pyrite-type FeSe2 by revPBE (remark: doubtful) → mean density of states in a window of roughly ±0.4 eV centred on EF 0.157 states/eV per atom
δ-Al3Pd2, neutral boron interstitial defect (B(i)), supercell size: 30 atoms by r2SCAN meta-GGA → mean density of states in a window of roughly ±0.4 eV centred on EF 0.244 states/eV per atom
O2V(R) by GGA-PBE → mean density of states in a window of roughly ±0.4 eV centred on EF 0.731 states/eV per atom
In6SrZr (P4/mmm) by GGA-PBE → mean density of states in a window of roughly ±0.4 eV centred on EF 0.504 states/eV per atom, G_Hill 23.49 GPa, modulus of elasticity (Hill average) 60.38 GPa, elastic stiffness coefficient c11 71.11 GPa, elastic stiffness coefficient c12 39.66 GPa, elastic stiffness coefficient c13 31.07 GPa
CNTi2 (R-3m), neutral titanium vacancy (V(Ti)) (next to 6 C), supercell size: 32 atoms by r2SCAN meta-GGA → mean density of states in a window of roughly ±0.4 eV centred on EF 0.263 states/eV per atom
TaVNbWO8 (Imm2) by GGA-PBE → mean density of states in a window of roughly ±0.4 eV centred on EF 0.356 states/eV per atom
fluorite-type Al2Pt, neutral antisite aluminum on the platinum sublattice (Al(Pt)), supercell size: 24 atoms by PW91 → mean density of states in a window of roughly ±0.4 eV centred on EF 0.365 states/eV per atom
K2WBr6 (Fm-3m) by r2SCAN meta-GGA (remark: doubtful) → mean density of states in a window of roughly ±0.4 eV centred on EF 0.745 states/eV per atom
ordered Ta0.5Nb0.5WSe4 (Pmm2) by rev-vdW-DF2 → mean density of states in a window of roughly ±0.4 eV centred on EF 0.385 states/eV per atom
Ru (Cmcm) by DFT-LDA → mean density of states in a window of roughly ±0.4 eV centred on EF 0.800 states/eV per atom
ordered PtGe0.5Si0.5 (Pmn2_1), gallium on the germanium site (Ga(Ge)), 1 of 8 replaced by GGA-PBE → mean density of states in a window of roughly ±0.4 eV centred on EF 0.248 states/eV per atom
Ag5CuSn2 (Pm), Au substituting for Ag (site 3 of 5), 20% Au by DFT-LDA → mean density of states in a window of roughly ±0.4 eV centred on EF 0.262 states/eV per atom
S2Se2TaW (P3m1), scandium on the tantalum site (Sc(Ta)), 1 of 4 replaced by GGA-PBEsol → mean density of states in a window of roughly ±0.4 eV centred on EF 0.273 states/eV per atom
MgPPd5 (P4/mmm), lithium on the magnesium site (Li(Mg)), 1 of 4 replaced by GGA-PBEsol → mean density of states in a window of roughly ±0.4 eV centred on EF 0.381 states/eV per atom
rock-salt HfN (Fm-3m) by WC → mean density of states in a window of roughly ±0.4 eV centred on EF 0.315 states/eV per atom
A15 SnTa3, neutral antisite tantalum on the tin sublattice (Ta(Sn)), supercell size: 32 atoms by DFT-LDA (remark: doubtful: the average over energy may be far from the value at the Fermi level itself, and can even change the other way) → mean density of states in a window of roughly ±0.4 eV centred on EF 0.869 states/eV per atom